Hf3SSe3Te2 in P3m1; DFT-LDA; electronic density of states near the Fermi level (within about 0.2 eV): 0.249 states/eV per atom
Ca2Pd3Si in R-3m, rhombohedral; HSE06 hybrid DFT; electronic density of states near the Fermi level (within about 0.2 eV): 0.187 states/eV per atom